Au₂LaMn (P4/mmm), +2% biaxial (001) strain at constant perpendicular cell length / DFT (PBEsol) / average nearest-neighbor distance 2.910 Å / minimum first-shell distance around Mn 2.799 Å / maximum first-shell Mn–neighbour separation r_max 2.799 Å
AsCu₆P₃ (R-3m) / DFT (PBEsol) / average nearest-neighbor distance 2.307 Å / a 7.661 Å / cell length c 9.171 Å / ⟨d⟩ from the Cu site to its 8 NNs 2.509 Å
SrCuZnGe2 (I-4m2), +1.5% biaxial strain in the (001) plane, other dimensions held / DFT (PBEsol) / average nearest-neighbor distance 2.678 Å / minimum first-shell distance around Cu 2.527 Å / maximum first-shell Cu–neighbour separation r_max 2.527 Å
Ge₂SiSn (Pm), +3% shear, axes [001] and [010] / DFT (PBE) / average nearest-neighbor distance 2.485 Å / minimum first-shell distance around Sn 2.627 Å / maximum first-shell Sn–neighbour separation r_max 2.701 Å
In₂PSb (C222), constrained to the In₂AsSb lattice / DFT (PBE) / average nearest-neighbor distance 2.886 Å / ⟨d⟩ from the P site to its 6 NNs 2.934 Å
SrMnTiSe4 (Imma), +3% biaxial strain in the (001) plane, other dimensions held / DFT (PBEsol) / average nearest-neighbor distance 2.610 Å / minimum first-shell distance around Ti 2.547 Å / maximum first-shell Ti–neighbour separation r_max 2.685 Å
TiSe2, sheet, +1% biaxial strain in its plane / DFT (PBE) / average nearest-neighbor distance 2.572 Å / separation of the outermost nuclei along the surface normal 3.071 Å / minimum first-shell distance around Ti 2.572 Å / maximum first-shell Ti–neighbour separation r_max 2.572 Å
FeMnPd₅Pt (Pmmm), constrained to the MnFePtNi₅ lattice / DFT (PBEsol) / average nearest-neighbor distance 2.519 Å / ⟨d⟩ from the Pd site to its 12 NNs 2.527 Å